## reaction Al(CH3CH(CH2)CH3)2(Cp)* → Al(CH3CH(CH2)CH3)2* + (Cp)* on Al-terminated Al3Ti(110)
RPBE//rev-vdW-DF2 results
remark: this method puts whole depositions too far uphill
energy of reaction with all species adsorbed separately: -0.54 eV

## an O vacancy with added H near the interface of amorphous Al2O3 on amorphous InGaZnO4, 1.2 Å into the amorphous Al2O3 from interface 1
HSE06 results
remark: one site in one model; includes a wider rearrangement of the stack; the passivant doesn't stay bonded at the defect; not checked against measurements
binding energy of H relative to a free H atom (positive if bound), charge state +1 before and after binding: 3.62 eV

## MoP [P-6m2]
r2SCAN+rVV10 on rescaled r2SCAN geometries results
ΔE_f: -0.72 eV atom⁻¹

## amorphous HfO2 with 6.7 OH/nm², reaction Hf(NMe2)4 → HfC8H24N4(H)* (in which the surface's O-H bond parts, with what it took from the surface in brackets; Hf(NMe2)4 = tetrakis(dimethylamido)hafnium) at a full inhibitor layer of methanethiol (bound by MeSH + OH* → CH3S* + H2O; 3.3 per nm²), less one molecule per cell,, 1.19 nm² cell
ωB97M-V//r2SCAN+rVV10 results
remark: not checked against measurements; one patch of a glass that a learned potential made
ΔE_rxn (separated reactants → adsorbed products): -1.97 eV

## an isolated pair of neutral Tc and Pd atoms, lowest electronic state found, relative to the separate atoms
scalar-relativistic Hartree-Fock results
remark: not checked against measurements
interatomic potential at 0.3 Å: 11571.7 eV
interatomic potential at 0.35 Å: 7967.8 eV
interatomic potential at 0.4 Å: 5483.2 eV
interatomic potential at 0.45 Å: 3886.3 eV
interatomic potential at 0.5 Å: 2849.0 eV
interatomic potential at 0.6 Å: 1630.7 eV

## otherwise H-covered Si(001)-2×1, reaction SiH3Cl(g) → SiH3* + Cl* (dissociative adsorption) at neighbouring atoms of two dimers in one row (bare Ge and bare Ge), 2.36 nm² cell
RPBE//r2SCAN+rVV10 results
remark: r2SCAN+rVV10 missed its lab check on barriers
transition-state energy relative to the adsorbed state: 0.17 eV
apparent activation energy (TS relative to the separated reactants): 0.23 eV
reverse barrier: 1.56 eV
energetic span of the reaction path (largest rise from any state to a later one): 0.23 eV

## gas-phase reaction GeCl3Br → GeCl3 + Br
ωB97M(2)//PBE0-D3(BJ) results
BDE at 298 K: 315.9 kJ/mol

## AbBcA BaCcB structure of bilayer α-In2Se3 with octahedral sides in and tetrahedral sides out, at -4% biaxial strain, sites lettered from the bottom, anions in capitals
rev-vdW-DF2 results
remark: not checked against measurements; a layer's own planes slip at some shifts, so it may keep its form only by symmetry; sensitive to the choice of valence shells
interlayer distance between facing atomic planes: 3.022 Å

## Si dangling bond with mixed back-bonding (two O, one Si) near SiO2-covered Si(110), 1.4 Å into the amorphous SiO2 from interface 1, total charge 0, reaction: Si-H + HF → Si-F + H2
HSE06 results
remark: one path at one site in one model; not checked against measurements
E_rel of the initial state (ref. charge-neutral passivated site alone and free HF): -0.21 eV
energy of the activated complex (ref. charge-neutral passivated site alone and free HF): 1.34 eV
ΔE(∞), reactants and products each at infinite separation: -1.30 eV

## bare ruthenium(0001), reaction CHO2* → CHO* + O* at a full inhibitor layer of HCOOH (bound by HCOOH → CHO2* + ½ H2; 7.6 per nm²), 1.57 nm² cell
transition-state theory on r2SCAN+rVV10 results
remark: this method missed its lab check on layers' densities and losses; a higher saddle may lie on the way; with estimated vibrations
log10(A/s⁻¹) for the forward reaction at 250 °C: 13.2
250 °C rate constant in the forward direction, as log10(k/s⁻¹): -6.8

## RuHCl⁺ → RuH⁺ + Cl (gas phase)
ωB97M-V//ωB97X-D3(BJ) results
remark: not checked against measurements; a ground state's spin is unsure
D(0 K): 3.21 eV

## α-Si3N4 [P31c], Ag on Si's site, on the 6c site with 4 N neighbours at a mean 1.74 Å
r²SCAN results
remark: this charge state isn't settled
Q_Bader(Ag), q = +1: 1.06 e
Q_Bader(Ag), q = 0: 1.00 e
Q_Bader(Ag), q = -1: 0.89 e

## [Ru(OH)2(H2O)4] (solvent: water), distorted octahedral, singlet
ωB97M-V/SMD//B3LYP-D4 with no outer waters results
HOMO energy: -7.134 eV
lowest unoccupied MO energy (orbital may be spatially diffuse): 0.586 eV
implicit-solvent free energy of solvation: -152.3 kJ/mol
molecular dipole moment: 6.03 D

## Rh3W [P63/mmc]
r2SCAN + Boltzmann transport with electron-phonon scattering results
remark: this method missed its lab check on Hall coefficients for a constant mean free path
ordinary low-field Hall coefficient R_H for B ∥ a at 295 K (negative for electrons): 4.70 ×10⁻¹⁰ m³/C
ordinary weak-field Hall coefficient at 295 K with the field along the c axis (negative for electron-like carriers): 9.90 ×10⁻¹⁰ m³/C
ordinary ⟨R_H⟩ (295 K, B → 0, orientation average): 6.43 ×10⁻¹⁰ m³/C
phonon-limited Hall mobility at 295 K from direction-averaged transport coefficients: 30 cm²/Vs

## the gas-phase dissociative electron attachment e⁻ + W(C6H6)(CO)3 → W(CO)3⁻ + C6H6
ωB97M-V//ωB97X-D3(BJ) results
remark: not checked against measurements
thermodynamic threshold energy at 0 K: 1.75 eV

## hydroxylated (101) surface of α-cristobalite SiO2, 4.9 OH nm⁻², all single silanols, reaction Mg-O-H* + HfCl4 → Mg-O-HfCl3* + HCl (next cycle's ligand exchange; following O-H* + MgCp2 → O-Mg(C5H5)* + CpH and then O-Mg(C5H5)* + H2O → O-Mg(OH)* + CpH; the grafted Mg is bonded to two O and one OH of the surface), 1.63 nm² cell
transition-state theory on rev-vdW-DF2//r2SCAN+rVV10 results
remark: r2SCAN+rVV10 missed its lab check on barriers; other bonds change too; the products lie above the transition state; the reference surface relaxed to a lower form
log10[k(100 °C)/s⁻¹], starting from the adsorbed state: -7.0
log10[k(200 °C)/s⁻¹], starting from the adsorbed state: -2.6
log10[k(300 °C)/s⁻¹], starting from the adsorbed state: 0.2
log10[k(400 °C)/s⁻¹], starting from the adsorbed state: 2.2

## an O vacancy near the interface of Hf0.5Zr0.5O2/SiO2 on Si(001), 1.7 Å into the amorphous SiO2 from interface 3, the second interface of SiO2 with Hf0.5Zr0.5O2, at a site bonded to 2 Si
r²SCAN results
remark: one site in one model; not converged with the cell's size; the same calculation in HSE06 missed its lab check
effective correlation energy U_eff at charge state +1: -1.85 eV

## titanium disilicide (TiSi2) [Fddd], vacancy-mediated Ag diffusion, on Ti's site, paired with a vacancy of Ti, axes a < b < c, rich limits set by the pure elements or spontaneous vacancies, ignoring other compounds
RPBE on r2SCAN geometries results
remark: the same calculation in r2SCAN missed its lab check; an upper bound; diffusion in real samples may be far faster
Q with thermal equilibrium vacancies (Ti-rich limit): 7.31 eV
Q with thermal equilibrium vacancies (Si-rich limit): 5.77 eV

## gaseous CH2OH, name: hydroxymethyl radical
ωB97M-V//ωB97X-D3(BJ) results
adiabatic ionisation energy: 7.48 eV

## exit-channel complex of the gas-phase PtCl2(CO)2 + Zn(C2H5)2 → Pt(C2H5)Cl(CO)2 + Zn(C2H5)Cl ligand exchange, singlet
ωB97X-D3(BJ) results
Pt-Cl bond length (bond that breaks during the reaction): 3.21 Å
Mayer bond order for the platinum–chlorine bond that undergoes cleavage in the reaction: 0.10
Zn-C bond length (bond that breaks during the reaction): 3.95 Å
Mayer bond order for the zinc–carbon bond that undergoes cleavage in the reaction: 0.00
r(Pt–C) for the bond made in the reaction: 2.08 Å
MBO(Pt–C) for the bond formed during the reaction: 0.85

## initially bare W(110), then modified (added Cl: 1.2 per nm²), recoil ejection of Cl from the surface, kick along the outward normal to the Cl atom, which has 3 Cl-W bonds to the surface and is outermost, 0.85 nm² cell at 0 K, one trajectory after a recoil of 4.43 eV
r2SCAN molecular dynamics results
highest force resisting the escape of Cl from the surface: 2.08 eV/Å
Cl height change z − z_0 at the peak restoring force: 0.77 Å
polar ejection angle θ as the Cl clears the surface: 5 °
kinetic energy of the outgoing chlorine atom transverse to the surface normal as it comes free: 0.00 eV
E_kin of the slab at the instant the ejected Cl clears the surface: 0.05 eV
largest slab-atom displacement at the moment the ejected Cl comes clear: 0.13 Å

## gaseous CoBr(CO)3, name: bromotricarbonylcobalt
binary-encounter-Bethe (BEB) theory on Hartree-Fock orbitals with an ωB97M-V threshold results
remark: not checked against measurements; Hartree-Fock's electronic state may differ from DFT's; a ground state's spin is unsure
total electron-impact ionization cross section at 70 eV: 13.4 Å²
total electron-impact ionization cross section at 100 eV: 13.6 Å²
total electron-impact ionization cross section at 200 eV: 11.6 Å²
total electron-impact ionization cross section at 500 eV: 7.35 Å²
total electron-impact ionization cross section at 1000 eV: 4.62 Å²

## glassy In2O3, 10 O atoms (those within 4 Å of the defect) at an O vacancy (charge +2; the missing O was bonded to 4 In; nearest metals In at 2.3 Å, In at 2.5 Å, In at 2.5 Å, In at 2.6 Å and In at 3.1 Å)
r²SCAN results
remark: not checked against measurements; a learned potential made the glass; without the cell's charged background, about 0.2 eV higher per unit of positive charge
average O 1s XPS binding-energy shift (initial-state approximation, referenced to the same atoms without the defect): 0.37 eV

## amorphous Al2O3 with 7.2 OH/nm², reaction O-H* + Si3H8 → O-SiH(SiH3)2* + H2, 1.11 nm² cell, gas at 10 Pa
transition-state theory on rev-vdW-DF2//r2SCAN+rVV10 results
remark: this method missed its lab check on sticking probabilities; a higher saddle may lie on the way; includes a surface proton's move; one patch of a glass that a learned potential made; other bonds change too; the slab has a lower form
k_B T² d ln k/dT for the reaction from the adsorbed state at 250 °C: 0.84 eV
log10 of the rate constant from the adsorbed state in s⁻¹ at 250 °C: 3.3